With GGA-PBEsol, we obtain for Ruddlesden-Popper Sr₄Ti₃O₁₀ in which potassium occupies 1 of the Sr sites and tantalum occupies 1 of the Ti sites in each 2-formula-unit cell (lowest-energy configuration located, stress-free cell, space-group symmetry C2, ideal RP axes chosen with a ≤ b) (remark: not checked against measurements; includes local shifts around the defects) a mean polar displacement of Ti along a of 0.000 Å, a mean polar displacement of Ti along b of 0.000 Å and a mean polar displacement of Ti along c of 0.071 Å.